Q: What does HSE06 give for a Cu atom occupying a Mg lattice site in MgO (magnesium oxide) (ground-state structure at each charge state q) (remark: the supercell may bias an open shell's anisotropy; not checked against measurements)?
A: The one third of the trace of the isotropic elastic dipole tensor, Tr(P)/3, in the +1 charge state with the Fermi energy at the valence-band edge (positive if the defect expands the lattice) is -1.4 eV.